DFT results

thermal ALD growth of Mo on the Mo(321) surface by alternating pulses of (η5-C5H5)Mo(CO)2(NO) and O₂ (doses: 10 Pa for 2 s then 100 Pa for 10 s, with 5 s purges) was studied in a mean-field microkinetic model on r2SCAN+rVV10//rev-vdW-DF2 (worse than guessing on published processes) (remark: this model missed its lab check; every site acts as a step edge in the model; the model has no sink for the precursor's carbon, so any that stays limits growth; saturation is unsure, as dense layers rebuild the surface; no growth of Mo, with solid MoO2 favoured; that may be false, as this functional puts deposition too far uphill), where its net GPC (Mo, 100 °C) equals 0.00 atoms/nm².